DFT results

Calculations on gaseous Bi(SH)3 (name: tris(sulfanyl)bismuth) with ωB97M-V//ωB97X-D3(BJ) yield a proportion of S 3p character in the vertically ionised molecular orbital of 82 %, a proportion of Bi 6p character in the vertically ionised molecular orbital of 11 %, a proportion of Bi 6s character in the vertically ionised molecular orbital of 6 % and a r$_{rms}$ of the orbital vacated on vertical ionisation of 2.4 angstrom.
With ωB97M-V//ωB97X-D3(BJ), we obtain for gaseous SnH3(SMe) (name: trihydrido(methanethiolato)tin) a proportion of S 3p character in the vertically ionised molecular orbital of 88 %, a proportion of H 1s character in the vertically ionised molecular orbital of 11 % and a r$_{rms}$ of the orbital vacated on vertical ionisation of 1.6 angstrom.
Calculations on gaseous SiH3(SH) (name: (sulfanyl)silane) with ωB97M-V//ωB97X-D3(BJ) yield a proportion of S 3p character in the vertically ionised molecular orbital of 88 %, a proportion of H 1s character in the vertically ionised molecular orbital of 11 % and a r$_{rms}$ of the orbital vacated on vertical ionisation of 1.6 angstrom.
With ωB97M-V//ωB97X-D3(BJ), we obtain for gaseous SiMe3(SMe) (name: (methanethiolato)trimethylsilane) a proportion of S 3p character in the vertically ionised molecular orbital of 84 %, a proportion of C 2p character in the vertically ionised molecular orbital of 8 %, a proportion of H 1s character in the vertically ionised molecular orbital of 5 % and a r$_{rms}$ of the orbital vacated on vertical ionisation of 1.6 angstrom.